- trigonal Ag3AlGa2S6 (No. 159), uniaxial [11-20] strain of +2.4%: r²SCAN (remark: doubtful: the result may have an error that comes from the set-up or the analysis) me* 0.42 m₀
- trigonal NaLiNb2S4 (No. 164): GGA-PBEsol me* 0.55 m₀
- rhombohedral H4PbAsCl3 (No. 146): GGA-PBEsol me* 0.32 m₀
- polar orthorhombic ZrO2: revTPSS (remark: doubtful) me* 1.97 m₀
- trigonal MgBeCd2Te4 (No. 156), cell parameters taken from MgBeZn2Te4: PBEsol+D3(BJ) me* 0.14 m₀
- monoclinic BaCa5O6 (No. 12), +3% isotropic strain within the (001) plane: GGA-PBEsol (remark: doubtful) me* 0.56 m₀
- Y3GaO6 (Cmc21), +1.6% uniaxial strain along [100]: r²SCAN me* 0.48 m₀
- Cd2Be3Se5 (I-4m2): revTPSS me* 0.17 m₀
- tetragonal Tl4O5Te (No. 87): r²SCAN me* 0.38 m₀
- monoclinic AgMgInTe3 (No. 8): LDA me* 0.07 m₀
- trigonal RbFeO6I (No. 149), at a pressure of 20 GPa: GGA-PBEsol (remark: doubtful: it relaxed to a cell whose proportions differ from the given one's by over 8%) me* 3.22 m₀
- SnSi2O6 (C222): GGA-PBEsol me* 0.62 m₀
- rhombohedral InAl6Sb7 (No. 146): SCAN+rVV10 (remark: doubtful) me* 0.30 m₀
- tetragonal Mg2AuInS4 (No. 121): r2SCAN+D3(BJ) me* 0.20 m₀
- cubic MgSnF6 (No. 225): TASK me* 0.84 m₀
- trigonal Cd2PbSe2Te (No. 156): LDA me* 0.16 m₀
- hexagonal Cs4Na2SbP (No. 187): GGA-PBEsol me* 0.16 m₀
- hexagonal ZnSnSSe (No. 186): r2SCAN+rVV10 me* 0.43 m₀
- hexagonal close-packed Ar: HISS me* 0.60 m₀ [expt.: Ar (solid, Fm-3m): electron mass = 0.5 m_e (from Wannier series of Xe impurity, impurity exciton spectra)]
- Na2SiN2 (C2/m): r²SCAN me* 0.27 m₀
- monoclinic InGa2S3 (No. 12): r2SCAN+D3(BJ) me* 0.35 m₀
- BaCaBiBr (R-3m), -4.5% uniaxial strain along [1-100]: LDA (VWN) me* 0.20 m₀
- tetragonal AgLiWO4 (No. 82): WC me* 0.68 m₀
- SrCa3Zn2N2As2 (Pm): GLLB-SC (remark: doubtful) me* 0.80 m₀
- Ga2SeTe2 (Imm2): HSE me* 0.16 m₀
- C3H4I2O2 (P21/c), at 1.5 GPa: r2SCAN+D3(BJ) (remark: doubtful) me* 5.09 m₀
- monoclinic MgCu2SiSSe3 (No. 8): GGA-PBEsol me* 0.14 m₀
- monoclinic C7H6N2 (No. 4), at a pressure of 2 GPa: r2SCAN+D3(BJ) me* 2.53 m₀
- Zn4SeTe2S (Cm): optB88-vdW me* 0.11 m₀
- BaAl2O4 (P6322), +1.2% biaxial strain in the (0001) plane: optPBE-vdW me* 0.44 m₀
- monoclinic SnSeO5 (No. 15), at a pressure of 6 GPa: optB88-vdW me* 0.60 m₀
- monoclinic Al2Ge2O7 (No. 15): r²SCAN me* 0.40 m₀